Simulation summary

DFT (PBEsol) gives platinum-site beryllium in LT-TiPtGe (substituted fraction x = 1/8) (remark: doubtful) a total magnetic moment per cell of 0.113 μ_B and a maximum site-projected spin moment of 0.015 μ_B.